First-principles data

formula; case; theory; remark; ΔBE(Zn 2p3/2) vs. the substrate peak [eV]
wurtzite ZnO(10-10) fluorinated to 11.9 F/nm²; "surface Zn atom (bonded to O and 2 F, and to F of the adsorbate; 1.2 Å below the adsorbate-free surface's top heavy atom) beside intact adsorbed MoF6, surface coverage 0.75 nm⁻²"; HSE06 ΔSCF on r2SCAN+rVV10 geometries; "its lab check passed, but had no case like this; the surface is metastable, as it has a lower form; partly dissociated, with a bond stretched by over 18%; at best metastable, as a reacted form is lower; a bond of the surface opens"; 0.44